First-principles data

substitutional Sn on an Ga site with added F near the amorphous Al₂O₃/amorphous InGaZnO₄ interface, 0.6 Å into the amorphous InGaZnO4 from interface 1
functional: HSE
remark: one site in one model; not checked against measurements
F binding energy with EF at midgap of a-InGaZnO₄ (free-atom reference, positive = bound): 1.29 eV
fluorine binding energy (positive when bound, relative to the free atom) for EF at the bottom of the conduction band of amorphous InGaZnO₄: 2.60 eV

an O vacancy with added F near the interface of amorphous SiO2 on amorphous InGaZnO4 (model 2), 6.6 Å into the amorphous InGaZnO4 from interface 1
functional: HISS
remark: one site in one model; a nearby site is lower; a lower state of another sort isn't counted; a lower structure may be missing; not checked against measurements
energy gain on capture of a free F atom (positive if bound), Fermi level at the a-InGaZnO₄ valence band maximum: 3.08 eV
F binding energy with EF at midgap of a-InGaZnO₄ (free-atom reference, positive = bound): 4.86 eV

Si dangling bond (backed by three O) with added F near the interface of SiO2 on Si(001) (model 4), 3.3 Å into the amorphous SiO2 from interface 1
functional: HSE
remark: one site in one model; its depth differs with its charge; the site was built around H, so may be tight; a lower structure may be missing; not checked against measurements
binding energy relative to an isolated F atom with the Fermi level at the Si valence band maximum (positive = bound): 6.08 eV
energy required to remove F as a free atom with EF at the center of the Si bandgap: 6.64 eV

Si dangling bond (backed by two N and one O) with added F near the interface of Si4O5N2 on Si(001), 4.1 Å into the amorphous Si4O5N2 from interface 1
functional: HSE
remark: one site in one model; the site was built around H, so may be tight; a lower structure may be missing; not checked against measurements
E_bind of F (isolated-atom reference, positive = stable against loss of the atom), same charge 0 with and without the atom: 5.44 eV
binding energy relative to an isolated F atom with the Fermi level at the Si valence band maximum (positive = bound): 5.44 eV
energy required to remove F as a free atom with EF at the center of the Si bandgap: 5.44 eV
binding energy relative to an isolated F atom with the Fermi level at the Si conduction band minimum (positive = bound): 5.44 eV

an O vacancy with added F near the interface of SiO2 on Si0.75Ge0.25(001) strained to Si, 1.8 Å into the amorphous SiO2 from interface 1
functional: HSE
remark: one site in one model; its depth differs with its charge; not checked against measurements
E_bind(F) (relative to the isolated atom, εF at the VBM of Si₀.₇₅Ge₀.₂₅, positive if exothermic): 4.85 eV
binding energy with respect to free atomic fluorine for a mid-gap Fermi level in Si₀.₇₅Ge₀.₂₅ (positive means favourable): 4.39 eV

oxygen-vacancy–fluorine complex near the interface of an amorphous HfO₂ film on amorphous InGaZn₄O₇, 6.7 Å into the amorphous InGaZn4O7 from interface 1
functional: r²SCAN
remark: one site in one model; not checked against measurements
E_bind of F (isolated-atom reference, positive = stable against loss of the atom), same charge +1 with and without the atom: 6.25 eV

As dangling bond (backed by one As, one Ga and one In) with added F near the interface of Al2O3 on As-terminated In0.5Ga0.5As(001), 1.3 Å into the In0.5Ga0.5As from interface 2, the lower As-terminated (001) face of In0.5Ga0.5As against Al2O3
functional: HSE
remark: one site in one model; the site was built around H, so may be tight; a lower structure may be missing; a nearby site is lower; a lower state of another sort isn't counted; not checked against measurements
E_bind of F (isolated-atom reference, positive = stable against loss of the atom), same charge 0 with and without the atom: 3.93 eV

a Si dangling bond (backed by three O) with added F near the interface of SiO2 on the polar faces of 4H-SiC, 4.6 Å into the amorphous SiO2 from interface 1, the Si face, (0001), of 4H-SiC against SiO2
functional: HISS
remark: one site in one model; the site was built around H, so may be tight; a lower structure may be missing; not checked against measurements
E_bind of F (isolated-atom reference, positive = stable against loss of the atom), same charge 0 with and without the atom: 7.05 eV
binding energy of F relative to the gas-phase atom (Fermi energy at the valence-band maximum of 4H-SiC, positive if favourable): 4.64 eV
binding energy relative to an isolated F atom with the Fermi level at midgap of 4H-SiC (positive = bound): 6.47 eV
E_bind(F) (isolated-atom reference, exothermic positive, EF = E_CBM of 4H-SiC): 7.00 eV

oxygen-vacancy–fluorine complex near the interface of an amorphous Al₂O₃ film on amorphous InGaZn₄O₇, 0.7 Å into the amorphous Al2O3 from interface 1
functional: HISS
remark: one site in one model; includes a wider rearrangement of the stack; not checked against measurements
E_bind of F (isolated-atom reference, positive = stable against loss of the atom), same charge +1 with and without the atom: 7.02 eV

an O vacancy with added F near the interface of amorphous Al2O3 on amorphous In3GaZn2O8, 0.4 Å into the amorphous Al2O3 from interface 1
functional: r²SCAN
remark: one site in one model; a lower structure may be missing; not checked against measurements
energy gain on capture of a free F atom (positive if bound), Fermi level at the a-In₃GaZn₂O₈ valence band maximum: 3.60 eV
F binding energy with EF at midgap of a-In₃GaZn₂O₈ (free-atom reference, positive = bound): 4.19 eV
fluorine binding energy (positive when bound, relative to the free atom) for EF at the bottom of the conduction band of amorphous In₃GaZn₂O₈: 4.78 eV

oxygen-vacancy–fluorine complex near the interface of an amorphous HfO₂ film on amorphous In₂O₃, 0.6 Å into the amorphous In2O3 from interface 1
functional: r²SCAN
remark: one site in one model; a lower structure may be missing; not checked against measurements
energy gain on capture of a free F atom (positive if bound), Fermi level at the a-In₂O₃ valence band maximum: 3.71 eV
F binding energy with EF at midgap of a-In₂O₃ (free-atom reference, positive = bound): 4.27 eV
fluorine binding energy (positive when bound, relative to the free atom) for EF at the bottom of the conduction band of amorphous In₂O₃: 4.83 eV

oxygen-vacancy–fluorine complex near the interface of an amorphous HfO₂ film on amorphous InGaZnO₄, 5.7 Å into the amorphous HfO2 from interface 1
functional: r²SCAN
remark: one site in one model; a lower structure may be missing; not checked against measurements
energy gain on capture of a free F atom (positive if bound), Fermi level at the a-InGaZnO₄ valence band maximum: 3.20 eV
F binding energy with EF at midgap of a-InGaZnO₄ (free-atom reference, positive = bound): 3.96 eV
fluorine binding energy (positive when bound, relative to the free atom) for EF at the bottom of the conduction band of amorphous InGaZnO₄: 4.71 eV

Si dangling bond (backed by two Si and one O) with added F near the interface of La-doped HfO2/SiO2 on Si(001), 0.4 Å into the Si from interface 4, the lower (001) face of Si against SiO2
functional: HISS
remark: one site in one model; the site was built around H, so may be tight; a lower structure may be missing; not checked against measurements
E_bind of F (isolated-atom reference, positive = stable against loss of the atom), same charge 0 with and without the atom: 6.32 eV
binding energy relative to an isolated F atom with the Fermi level at the Si valence band maximum (positive = bound): 5.94 eV
energy required to remove F as a free atom with EF at the center of the Si bandgap: 6.32 eV
binding energy relative to an isolated F atom with the Fermi level at the Si conduction band minimum (positive = bound): 6.32 eV